First-principles data

| compound | symmetry | system | method | remark | result |
|---|---|---|---|---|---|
| rhombohedral BiSbI$_{6}$ | R3 | - | PBE+D3(BJ) | - | static permittivity 14.7 |
| MgCd4Se5 | I-4m2 | (100) surface, 8.6 Å film | PBE+D3(BJ) | doubtful: it includes the strain energy of another functional's geometry | surface energy 0.54 J/m2 |